First-principles data

BiSbS2F2 (space group Pmn2_1, no. 31)
functional: rVV10
remark: without LO-TO splitting
top zone-centre optical mode: 322 cm^-1